First-principles data

Formula & Symmetry & Case & Functional & Remark & Result & observed \\
\hline
triclinic C$_{4}$H$_{4}$N$_{2}$O$_{3}$ & #2 & 6 GPa & rVV10 & - & hole mass (harmonic mean over directions) 2.301 m_e & - \\
CuHS & Aem2 & - & r2SCAN+D3(BJ) & - & hole mass (harmonic mean over directions) 0.583 m_e & - \\
rhombohedral CdS & #160 & under uniaxial strain of +1.5% in the [1-100] direction & r2SCAN & - & hole mass (harmonic mean over directions) 0.428 m_e; energy relative to the unstrained cell 0.786 meV/atom; uniaxial stress, positive in tension 0.742 GPa & unstrained CdS (P63mc): hole mass 0.81 m_e (300 K) \\
monoclinic C$_{24}$H$_{16}$S$_{2}$ & #14 & 1.5 GPa & r2SCAN+D3(BJ) & - & hole mass (harmonic mean over directions) 2.336 m_e & - \\
triclinic C$_{16}$H$_{11}$N$_{3}$ & #2 & 4 GPa & r2SCAN+D3(BJ) & doubtful: the cell isn't fully relaxed & hole mass (harmonic mean over directions) 1.510 m_e & - \\
hexagonal NaCaLuH$_{6}$ & #174 & biaxially strained by -0.8% in the (11-20) plane & HSE06 & doubtful & hole mass (harmonic mean over directions) 1.497 m_e & - \\
rhombohedral AuCN & #160 & - & TASK & - & hole mass (harmonic mean over directions) 1.634 m_e & - \\
monoclinic ordered Hf$_{0.25}$Zr$_{0.75}$Se$_{3}$ & #8 & +3% [010] uniaxial strain, lateral dimensions fixed & r2SCAN & - & hole mass (harmonic mean over directions) 0.644 m_e & - \\
trigonal Na$_{2}$PtC$_{6}$N$_{6}$ & #162 & biaxially strained by +1% in the (0001) plane & PBEsol & doubtful & hole mass (harmonic mean over directions) 4.129 m_e & - \\
monoclinic CsNa$_{2}$TaSe$_{3}$O & #8 & 3 GPa & LAK & - & hole mass (harmonic mean over directions) 1.168 m_e & - \\
orthorhombic LaSO & #64 & - & r2SCAN & doubtful & hole mass (harmonic mean over directions) 0.933 m_e & - \\
orthorhombic MgTiN$_{2}$ & #62 & - & r2SCAN & - & hole mass (harmonic mean over directions) 0.389 m_e & - \\
Sn2CdO3 & Pmn21 & - & r2SCAN+D3(BJ) & - & hole mass (harmonic mean over directions) 0.440 m_e & - \\
hexagonal NaZnP & #187 & - & PBEsol & - & hole mass (harmonic mean over directions) 0.257 m_e; shear modulus (Hill average) 22.67 GPa; Young's modulus (Hill average) 58.40 GPa; elastic constant C11 150.8 GPa; elastic constant C12 54.05 GPa & - \\
rhombohedral Cu$_{3}$VS$_{3}$Te & #160 & - & r2SCAN & - & hole mass (harmonic mean over directions) 0.591 m_e; shear modulus (Hill average) 26.44 GPa; Young's modulus (Hill average) 66.00 GPa; elastic constant C11 74.82 GPa; elastic constant C12 23.38 GPa & - \\
Sc2AlInS6 & Cm & - & r2SCAN+D3(BJ) & - & hole mass (harmonic mean over directions) 0.722 m_e & - \\
hexagonal Mg$_{2}$Y$_{2}$O$_{5}$ & #194 & at the lattice parameters of Mg$_{2}$Sc$_{2}$O$_{5}$ & HSE06 & doubtful & hole mass (harmonic mean over directions) 1.924 m_e & - \\
Br & Pbcm & - & HSE06+D3(BJ) & - & hole mass (harmonic mean over directions) 0.426 m_e & - \\
cubic Cs$_{2}$NaYbF$_{6}$ & #225 & - & HSE06 & doubtful & hole mass (harmonic mean over directions) 8.635 m_e & - \\
ScB3N4 & Amm2 & - & GFN1-xTB (tight binding) & - & hole mass (harmonic mean over directions) 2.300 m_e & - \\
monoclinic N & #15 & 4 GPa & BEEF-vdW & doubtful & hole mass (harmonic mean over directions) 3.805 m_e & - \\
1T-Lu2CCl2 & P-3m1 & - & rVV10 & doubtful & hole mass (harmonic mean over directions) 0.940 m_e & - \\
4H-GeC & P63mc & -1.5% uniaxial strain along [0001] & PBEsol & - & hole mass (harmonic mean over directions) 0.414 m_e; energy relative to the unstrained cell 3.978 meV/atom; uniaxial stress, positive in tension -6.950 GPa & - \\
K4NiPdS4 & C2/m & - & r2SCAN & doubtful & hole mass (harmonic mean over directions) 2.838 m_e & - \\